Simulation summary

amorphous form of InGaZnO₄, O atom (bonded to 1 In and 2 Ga; 3.14 Å from the defect) at an O vacancy holding one H (charge -1; as H on metal; the missing O was bonded to 2 In and 2 Zn; nearest metals In at 2.0 Å, Zn at 2.0 Å, In at 2.5 Å, Zn at 2.8 Å and Ga at 3.6 Å); DFT-r2SCAN (remark: such values missed their lab check; a learned potential made the glass; it may ionize in a larger cell; metals trap two of the electrons, and in HSE06 such forms are almost never as stable as charge +1); quadrupole coupling C_Q of ¹⁷O: 4.54 MHz; field-gradient asymmetry η: 0.60
In-Ga-Zn oxide (amorphous, 1:3:2 metal atomic ratio), O atom (bonded to 1 In and 2 Ga; 1.66 Å from the defect) at interstitial H (charge +1; as a hydroxyl; nearest metals Ga at 2.4 Å, Ga at 2.5 Å, Ga at 2.5 Å, Ga at 2.7 Å and In at 3.2 Å); HSE06 on r2SCAN geometries (remark: such values missed their lab check; a learned potential made the glass; the sign means little, as η is near 1); quadrupole coupling C_Q of ¹⁷O: 3.95 MHz
In-Ga-Zn oxide (amorphous, 2:1:1 metal atomic ratio), O atom (bonded to 2 In, 1 Ga and 1 Zn; 2.78 Å from the defect) at an O vacancy (charge 0; the missing O was bonded to 1 In, 1 Ga and 1 Zn; nearest metals Ga at 1.5 Å, In at 1.9 Å, Zn at 2.5 Å, Ga at 3.4 Å and Zn at 3.5 Å); HSE06 on r2SCAN geometries (remark: such values missed their lab check; a learned potential made the glass; the sign means little, as η is near 1); quadrupole coupling C_Q of ¹⁷O: 2.58 MHz
In-Ga-Zn oxide (amorphous, 3:1:1 metal atomic ratio), O atom (bonded to 1 In, 2 Ga and 1 Zn at 1.87 to 2.36 Å), defect-free, quenched sample 2; DFT-r2SCAN (remark: such values missed their lab check; a learned potential made the glass); quadrupole coupling C_Q of ¹⁷O: 2.15 MHz; field-gradient asymmetry η: 0.72